First-principles data

| formula | method | VBO (Sb2S3 relative to Cu2SiSe3) [eV] | CBO (Sb2S3 relative to Cu2SiSe3) [eV] |
|---|---|---|---|
| Sb2S3 (100) (Pnma)/Cu2SiSe3 (010) (Cc) heterostructure | r2SCAN+rVV10 with HSE06 band edges | -1.04 | -0.668 |